Calculated properties

Task: estimate the PBEsol on r²SCAN geometries result for the inclusion of four hexagonally stacked layers on (111) in C (Fd-3m) (both faces together) (remark: not checked against measurements).
Answer: planar fault energy 548 mJ/m²

Task: estimate the LDA on r²SCAN geometries result for the (111) intrinsic stacking fault in germanium (Ge) (No. 227) (2% in-plane biaxial compression) (remark: not checked against measurements).
Answer: planar fault energy 53.5 mJ/m²